Simulation summary

crystal & method & remark & barrier to pass through the sheet from where it lands [eV] \\
\hline
O (one atom) on suspended graphene containing a divacancy & r2SCAN+rVV10 & r2SCAN+rVV10 missed the one such barrier measured; the atom falls into the opening, which then holds it; leaving the opening costs more & 0.00 \\
single Mn atom on suspended pristine single-layer h-BN, 2% biaxial tension applied & RPBE on r2SCAN+rVV10 geometries & not checked against measurements & 5.87 \\